We ran DD-PBE0 on HSE06 geometries on P on O's site in α-Al2O3 (space group R-3c) (charge 0, spin 1/2, about C2 symmetry) and found that its net spin on all the Al atoms is 0.10 electrons, its net spin on all the O atoms is 0.25 electrons and its net spin on all the P atoms is 0.64 electrons.
When the point defect N_{Al} in Al1 N1 (net charge -1, electron spin 1/2, roughly Cs local symmetry) is calculated with hybrid DFT (HSE06), the net spin on all the Al atoms is 0.07 electrons and the net spin on all the N atoms is 0.92 electrons.